Simulation summary

Task: estimate the DFT (PBEsol) result for Ba2PdAuP2 (space group P-6m2) (at 4 GPa) (remark: without LO-TO splitting).
Answer: highest phonon wavenumber at q = 0 (without LO–TO splitting) 291 cm-1

Q: What does SevenNet-l3i5 (machine-learned potential) give for ordered Cd₀.₄Hg₀.₆Te (space group R3m, rhombohedral) (-3% biaxial strain parallel to (0001), zero out-of-plane strain) (remark: without LO-TO splitting)?
A: The highest phonon wavenumber at q = 0 (without LO–TO splitting) is 149 cm-1.

Task: estimate the HSE12 result for V₄GaGeC₂ (space group P6̄m2, hexagonal) (remark: without LO-TO splitting).
Answer: highest phonon wavenumber at q = 0 (without LO–TO splitting) 693 cm-1

Q: What does DFT (PBEsol) give for Ba3SrAg4Se6 (space group Cm) (-1.5% biaxial strain in the (100) plane) (remark: without LO-TO splitting)?
A: The highest phonon wavenumber at q = 0 (without LO–TO splitting) is 180 cm-1.

Task: estimate the MACE-MPA-0+D3(BJ) (machine-learned potential) result for Sr2Sc2O5 (space group P4/mmm) (remark: without LO-TO splitting).
Answer: highest phonon wavenumber at q = 0 (without LO–TO splitting) 748 cm-1

Q: What does DFT-LDA give for β1-Cu3Al (space group Fm-3m) (+2% uniaxial strain along [001], other dimensions held) (remark: without LO-TO splitting)?
A: The highest phonon wavenumber at q = 0 (without LO–TO splitting) is 290 cm-1.

Q: What does DFT (PBEsol) give for V₂MoO₈ (space group Cmm2, orthorhombic) (ε_[100] = -1%, uniaxial) (remark: without LO-TO splitting)?
A: The highest phonon wavenumber at q = 0 (without LO–TO splitting) is 976 cm-1.

Task: estimate the MACE-MPA-0 (machine-learned potential) result for Y₂TeH₄ (space group R3̄m, rhombohedral) (remark: without LO-TO splitting).
Answer: highest phonon wavenumber at q = 0 (without LO–TO splitting) 1084 cm-1